Computed values

LDA on r²SCAN+rVV10 geometries gives a freestanding (010)-oriented Hf0.5Zr0.5O2 thin film 8 cation layers thick, cut from the ferroelectric orthorhombic Pca2_1 phase (P ∥ c, alternating Hf/Zr planes, 2 H2O(ads)/27 Å² on each face) (remark: the same calculation in r2SCAN+rVV10 missed its lab check) a specific surface energy (mean of both faces, relative to the crystal and free H2O at 0 K) of -0.42 J/m^2 and a binding energy per adsorbed H2O relative to the pristine film (negative for favorable binding) of -2.026 eV.
r²SCAN+rVV10 gives an m-ZrO2 (001) slab in vacuum (P21/c, 6 cation layers) (clean film held at -1.5% biaxial lattice strain) (remark: not checked against measurements) a specific surface energy (mean of both faces, relative to the equally strained crystal) of 1.75 J/m^2, an energy difference ΔE relative to the undeformed monoclinic (P21/c) bulk crystal of 496.4 meV per cation, an E_bulk(parent crystal, same strain) − E_bulk(monoclinic P21/c, unstrained) of 21.0 meV per cation and a vacuum-level difference ΔE_vac between the two sides (absolute value) of 0.00 eV.
r²SCAN+rVV10 predicts that a freestanding (001)-oriented HfO2 thin film 12 cation layers thick, cut from the ferroelectric orthorhombic Pca2_1 phase (c as the polar axis, uptake of 2 H2O per surface plus transfer of 1 H⁺ from the positive to the negative surface, cell area 26 Å²) (remark: not checked against measurements) has a specific surface energy (mean of both faces, relative to the crystal and free H2O at 0 K) of -0.17 J/m^2, an energy with respect to the bulk monoclinic (P21/c) phase and isolated H2O at 0 K of 21.1 meV per cation and an E(parent bulk) − E(monoclinic P21/c bulk) of 44.8 meV per cation.